{"compound": "Sr5Ca3Te8", "space_group": "R-3m", "method": "r²SCAN and r²SCAN+rVV10", "highest longitudinal-optic (LO) polar mode frequency [cm⁻¹]": 206}